Computed values

- (11-20) VSiC2 surface (R3m, no. 160), slab thickness = 9.3 Å: DFT-PBEsol γ_surf 2.31 J m-2
- zinc-blende GaAs (F-43m), (110) surface, 16.0 Å film: DFT-PBE electron affinity χ 3.88 eV; vs observed: electron affinity 4.07 eV (single crystal, (110) face, photoelectric threshold minus gap)
- ordered Ge0.0625Si0.9375 (Cm, no. 8), neutral missing silicon atom (site 7 of 15), cell size N_atoms = 48: DFT-HSE06 maximum site-projected spin moment 0.211 Bohr magnetons
- (001) B20 RhSn surface, slab thickness = 10.2 Å: DFT-PBEsol (remark: doubtful: it includes the strain energy of another functional's geometry) γ_surf 1.21 J m-2
- Al3B5N8 (Cm, no. 8), sulfur-on-nitrogen substitution (site 4 of 6), substituted fraction x = 1/16: DFT-PBEsol (remark: doubtful) energy of substitution 5.43 eV
- YGe2SbTe5 (P3m1, no. 156), neutral missing tellurium atom (next to 3 Ge and 3 Sb), cell size N_atoms = 36: rev-vdW-DF2 average outward movement of the atoms coordinating the defect site -0.067 Å, max. displacement of host atoms 0.315 Å
- ZrNb3B8 (P6/mmm), neutral Zr-on-Nb antisite, 24-atom cell, from the pure elements: PET-MAD-S 1.6 (machine-learned potential) formation energy E_f -0.93 eV
- WMoSe3Te (P3m1), neutral Li interstitial, 24-atom cell: rev-vdW-DF2 max. displacement of host atoms 0.105 Å